HfO$_4$Zr in P2$_1$ (biaxially strained by -1.5% in the (010) plane) was studied in MACE-MPA-0 (machine-learned potential), where its strain-induced change in total energy equals 7.268 meV atom⁻¹ and its average in-plane stress (tensile positive) equals -6.888 GPa.
GePd$_3$Si$_2$Ti$_3$ in P$\bar{6}$2m was studied in PET-OMat-S (machine-learned potential), where its isotropic shear modulus μ (Hill approximation) equals 60.43 GPa, its VRH Young's modulus equals 160.4 GPa, its c$_{11}$ equals 225.8 GPa, its c$_{12}$ equals 112.0 GPa, its c$_{13}$ equals 130.6 GPa and its c$_{33}$ equals 195.7 GPa.